Simulation summary

At the PET-OMAD-S (machine-learned potential) level, palladium(II) selenide (PdSe) (P6_3/mmc) ([0001] axis strained uniaxially by -1%) shows a strain energy of 0.566 meV per atom and a longitudinal stress in uniaxial tension (+) or compression (−) of -1.058 GPa.

According to MEAM (force field), ζ-Nb4C3 (-1.5% [11-20] uniaxial strain, lateral dimensions fixed) has a strain energy of 4.132 meV per atom and a longitudinal stress in uniaxial tension (+) or compression (−) of -6.906 GPa.

At the GGA-PBE level, Ba3Cd2As4 (C2/m) (-3.6% [010] uniaxial strain, lateral dimensions fixed) shows a strain energy of 9.990 meV per atom and a longitudinal stress in uniaxial tension (+) or compression (−) of -2.858 GPa.

At the MACE-MPA-0 (machine-learned potential) level, Li4CoCuIn2 (R3m) (-0.75% equibiaxial strain in (11-20)) shows a strain energy of 0.605 meV per atom and an average in-plane normal stress (+ tensile, − compressive) of -0.845 GPa.

At the GGA-PBE level, PtNi3Al4 (P4/mmm) (+1.6% biaxial strain in the (001) plane) (remark: doubtful) shows a strain energy of 1.649 meV per atom.

At the MACE-MPA-0 (machine-learned potential) level, FeCo3 (P4/mmm) (+2% biaxial strain in the (001) plane) (remark: doubtful: it relaxed to a cell whose proportions differ from the given one's by over 8%) shows a strain energy of 1.621 meV per atom and an average in-plane normal stress (+ tensile, − compressive) of 0.876 GPa.

According to DFT-LDA, h-boron nitride (P6_3/mmc) (-3% (0001) biaxial strain, out-of-plane dimension fixed) has a strain energy of 61.28 meV per atom and an average in-plane normal stress (+ tensile, − compressive) of -40.93 GPa.

At the PET-OMat-S (machine-learned potential) level, Mo2Cr2CN3 (P3m1) (+1% biaxial strain in the (10-10) plane) shows a strain energy of 4.270 meV per atom and an average in-plane normal stress (+ tensile, − compressive) of 6.985 GPa.

According to PET-OMAD-S (machine-learned potential), HfWO5 (Pm) (+2.25% [100] uniaxial strain, lateral dimensions fixed) has a strain energy of 5.051 meV per atom and a longitudinal stress in uniaxial tension (+) or compression (−) of 4.810 GPa.

At the SevenNet-0 (machine-learned potential) level, ScGaB2N4 (P-42m) ([110] axis strained uniaxially by -0.8%) shows a strain energy of 0.590 meV per atom and a longitudinal stress in uniaxial tension (+) or compression (−) of -2.608 GPa.

At the GGA-PBEsol level, In2GaN3 (Cm) (-0.5% equibiaxial strain in (010)) shows a strain energy of 0.650 meV per atom and an average in-plane normal stress (+ tensile, − compressive) of -1.352 GPa.

According to GGA-PBEsol, Pb2MgS2Se (P-3m1) (+3% (0001) biaxial strain, out-of-plane dimension fixed) has a strain energy of 16.34 meV per atom and an average in-plane normal stress (+ tensile, − compressive) of 3.611 GPa.